Computed values

With r²SCAN+rVV10 with HSE06 band edges, we obtain for cubic Yb(110)/cubic SiGe(110) (remark: this method failed a lab check: a barrier's change between two metals on one substrate) an n-type Schottky barrier of 0.44 eV and a p-type Schottky barrier of 0.57 eV. Calculations on Sb on GaP(110) with r²SCAN with HSE06 band edges (remark: this method failed a lab check: a barrier's change between two contacts on one III–V crystal; this method failed a lab check: a barrier's change between two nitrides or other such compounds on Si or Ge) yield an n-type Schottky barrier of 1.13 eV and a p-type Schottky barrier of 1.11 eV. Calculations on tetragonal CuAl2(110)/monoclinic SrBi2O4(100) with r²SCAN+rVV10 with HSE06 band edges (remark: this method failed a lab check: a barrier's change between two metals on one substrate) yield an n-type Schottky barrier of 0.89 eV and a p-type Schottky barrier of 2.64 eV. Calculations on P63/mmc Cr2AlC(0001) on P-3m1 BaMg2P2(0001) with r²SCAN+rVV10 with HSE06 band edges (remark: this method failed a lab check: a barrier's change between two metals on one substrate) yield an n-type Schottky barrier of -0.01 eV and a p-type Schottky barrier of 1.76 eV. With r²SCAN with hybrid band edges, we obtain for amorphous Sc0.7Tm0.3O0.91N0.39 on GaN (remark: a learned potential made the glass; this method failed a lab check: barrier for electrons; 4f levels left out) a conduction band offset (insulator relative to the semiconductor) of 1.311 eV. Calculations on amorphous Hf0.6Nb0.4O1.6N0.4 on GaN with r²SCAN with hybrid band edges (remark: a learned potential made the glass; this method failed a lab check: barrier for electrons) yield a conduction band offset (insulator relative to the semiconductor) of 0.688 eV. With r²SCAN with HSE06 band edges, we obtain for the RhSi/AlAs(110) metal-semiconductor junction (remark: this method failed a lab check: a barrier's change between two contacts on one III–V crystal; this method failed a lab check: a barrier's change between two nitrides or other such compounds on Si or Ge) an n-type Schottky barrier of 0.92 eV and a p-type Schottky barrier of 1.08 eV. With r²SCAN with HSE06 band edges, we obtain for the MoSi2/AlGaN2(000-1) metal-semiconductor junction (remark: this method failed its lab check) an n-type Schottky barrier of 0.72 eV and a p-type Schottky barrier of 3.46 eV. Calculations on a 4H-SiC channel with an a-Zn0.6Zr0.4O1.4 dielectric with r²SCAN with hybrid band edges (remark: a learned potential made the glass; this method failed a lab check: barrier for electrons) yield a conduction band offset (insulator relative to the semiconductor) of -0.445 eV. Calculations on TiSi2(010) (Cmcm)/monoclinic ScNbO4(010) with r²SCAN+rVV10 with HSE06 band edges (remark: this method failed a lab check: a barrier's change between two metals on one substrate) yield an n-type Schottky barrier of 0.59 eV and a p-type Schottky barrier of 4.54 eV. Calculations on Cr(110) on MgWO4(−111) (wolframite structure) with r²SCAN+rVV10 with HSE06 band edges yield an n-type Schottky barrier of 0.73 eV. With r²SCAN+rVV10 with HSE06 band edges, we obtain for trigonal NiTe2(0001)/rhombohedral MgAl2Se4(0001) (remark: this method failed a lab check: a barrier's change between two metals on one substrate) an n-type Schottky barrier of 1.03 eV and a p-type Schottky barrier of 0.93 eV.